Calculated properties

With isotropic Eliashberg theory in r2SCAN, we obtain for Sc₂TcGe₂ (P4/mbm) a T_c from the isotropic Eliashberg equations using r2SCAN with any SOC correction applied of 2.1 K.
With HSE, we obtain for Th₃PN₃ (R3m) a calculated energy gap of 1.99 eV.